First-principles data

r²SCAN+rVV10 run on (OH + H)/Si(100)-(2×1) (one pair per dimer, all OH on one side of the row), Sn atom (bonded to 4 Cl, and to O of the surface) of intact adsorbed SnCl4, areal coverage of 0.85 per square nanometer (remark: the surface is metastable, as it has a lower form; at best metastable, as a reacted form is lower) finished: minimum Sn–Cl bond length = 2.33 Å, d_max(Sn–Cl) = 2.35 Å, d(Sn–O_surf) = 2.26 Å, vertical offset Δz from the highest non-H atom of the pre-adsorption surface = 1.8 Å